Calculated properties

With r²SCAN+rVV10, we obtain for layered hexagonal GaN co-doped with 16.7 cat% Ca and 16.7 cat% Si, held flat (in-plane cell vectors of the wurtzite phase's (0001) plane scaled by -2% biaxial strain, one special quasi-random Ga32Ca8Si8N48 cell) a mean Ga charge state from Bader partitioning, positive for electron loss of 1.60 e, a mean Ca charge state from Bader partitioning, positive for electron loss of 1.47 e, a mean Si charge state from Bader partitioning, positive for electron loss of 3.12 e and a mean N charge state from Bader partitioning, positive for electron loss of -1.83 e.